Calculated properties

According to PBE0-D3(BJ)/SMD//B3LYP-D4, water attack on SiH(GeH3)F–H (molecular model of SiGe) with Si–H bond scission in the aqueous phase (3 further explicit waters, in pure water, associative path) (remark: this method missed its lab check; the change with temperature is unreliable) has a log10 k (Eyring, per bond, k in s⁻¹, 80 °C, pure water) of 2.1 and a log10 k (Eyring, per bond, k in s⁻¹, 160 °C, pure water) of 2.8.
At the r2SCAN+rVV10 level, an inhibitor layer of butanal (bound by butanal → C4H7O* + ½ H2) on clean W(110) (1.48 nm² cell) (remark: this method missed its lab check on layers' densities and losses) shows an incremental reaction energy per molecule from 0 to 0.7 molecules per nm² of -2.31 eV, an incremental reaction energy per molecule from 0.7 to 1.3 molecules per nm² of -2.36 eV, an incremental reaction energy per molecule from 1.3 to 2 molecules per nm² of -2.42 eV, an incremental reaction energy per molecule from 2 to 2.7 molecules per nm² of -2.13 eV, an incremental reaction energy per molecule from 2.7 to 3.4 molecules per nm² of -1.64 eV and an incremental reaction energy per molecule from 3.4 to 4 molecules per nm² of -1.79 eV.
According to r²SCAN, monoclinic (P21/c) HfO2 with Gd on 12.5% of the cation sites and compensating vacancies on 3.12% of the O sites (stress-free, one quasi-random Hf28Gd4O62 cell) has an average clamped static dielectric constant of 17.8, a minimum principal static dielectric constant (clamped, constant strain) of 15.3, a second-largest principal static permittivity at constant strain of 18.2 and a largest principal static dielectric constant at fixed strain of 19.8.
At the HSE06 level, Re substitutional at the Mo site of freestanding single-layer 2H-MoTe2 (remark: a hybrid suits the metal reservoir poorly; a lower bound, as the guest's own compounds aren't counted; not checked against measurements) shows an E_form (neutral, Mo-rich, hcp Re reservoir) of 1.36 eV and an E_form (neutral, Te-rich, hcp Re reservoir) of 0.36 eV.